DFT results

Ti13Ni2 [P-1] by DFT-PBEsol → B_0 125 GPa